DFT-PBE gives Na4MgInPb2 (space group P-6m2) (remark: doubtful: the cell and its end members may not have kept one structure) an E_mix (ref. Na2MgPb and Na2InPb, both P63/mmc) of 3.426 meV atom⁻¹.